We ran PBE on the (110) surface plane of Ag1 Co1 [P4/nmm] (3.9 Å film) and found that its work function Φ is 4.41 eV. When the (110) surface of Fe4Ni [I4/m] (13.5 Å film) is calculated with r2SCAN+rVV10, the work function Φ is 3.97 eV. When the (100) surface plane of tetragonal Pt$_{2}$Si (7.9 Å film) is calculated with PBE, the work function Φ is 5.27 eV. In the lab, Pt2Si (I4/mmm) shows a work function of 5.6 eV. When a (100) surface slab of Na3 Sn1 (about 10 Å thick, with Cd for the outermost Na) is calculated with PBEsol, the work function Φ is 3.31 eV. When the (11$\bar{2}$0) surface plane of ordered Ta$_{0.5}$Nb$_{0.5}$N [P$\bar{6}$m2] (5.9 Å film) is calculated with PBEsol, the work function Φ is 3.98 eV. We ran vdW-DF on a (0001) surface slab of Ru (about 8 Å thick, with Ir for the outermost Ru) and found that its work function Φ is 5.00 eV. When the (001) surface plane of Pd1 Sb2 [C2/c] (15.0 Å film) is calculated with LDA, the work function Φ is 4.77 eV. We ran PBEsol on indium-site mercury (HgIn) in a sheet of ordered In$_{0.5}$Ga$_{0.5}$Se (1 in 8) (remark: doubtful) and found that its work function Φ is 5.33 eV. When a free-standing 2D crystal of Cu1 O2 Sn1 [P4mm] (5 layers) is calculated with PBE+D3(BJ) (remark: doubtful), the work function Φ is 5.15 eV. When a (010) surface slab of Cu5 Ni1 (about 11 Å thick, with Ag for the outermost Cu) is calculated with PBEsol, the work function Φ is 4.57 eV. When the (11$\bar{2}$0) surface plane of Pt1 Se1 Te1 [P3m1] (5.9 Å film) is calculated with r2SCAN, the work function Φ is 5.17 eV. We ran r2SCAN on the (001) surface plane of B1 Ti1 [Pnma] (11.3 Å film) and found that its work function Φ is 3.76 eV. We ran WC on the (110) surface of Mg2Si [Fm-3m] (6.7 Å film) and found that its work function Φ is 4.15 eV. We ran r2SCAN on the (11$\bar{2}$0) surface plane of beta-NiS (9.4 Å film) and found that its work function Φ is 5.50 eV. We ran LDA on the (110) surface plane of La1 Ni1 Si1 [I4$_{1}$md] (7.3 Å film) and found that its work function Φ is 3.64 eV. When the (100) surface plane of B2 V3 [P4/mbm] (11.4 Å film) is calculated with LDA, the work function Φ is 4.39 eV. We ran optB88-vdW on the (001) surface plane of rock-salt AlAs [Fm$\bar{3}$m] (13.1 Å film) and found that its work function Φ is 4.79 eV. We ran PBE on the (10$\bar{1}$0) surface plane of Mo1 P1 [P6$_{3}$/mmc] (8.3 Å film) and found that its work function Φ is 4.75 eV. When the (11$\bar{2}$0) surface plane of AlB2-type LuB$_{2}$ (11.3 Å film) is calculated with PBEsol, the work function Φ is 3.46 eV. When a (001) film of TaAl12 (about 8 Å thick, with In for the outermost Al) is calculated with r2SCAN, the work function Φ is 3.91 eV. We ran WC on the (11$\bar{2}$0) surface plane of Ni1 Ru1 [R$\bar{3}$m] (7.9 Å film) and found that its work function Φ is 4.27 eV. When the (100) surface plane of Pd1 Si2 Ti1 [Pmn2$_{1}$] (7.8 Å film) is calculated with PW91, the work function Φ is 4.45 eV. When a free-standing 2D crystal of Ge1 Se1 Sn1 Te3 is calculated with r2SCAN+D3(BJ), the work function Φ is 5.29 eV. We ran LDA on the (010) surface plane of Mo2 W1 [Cmmm] (6.6 Å film) and found that its work function Φ is 5.06 eV.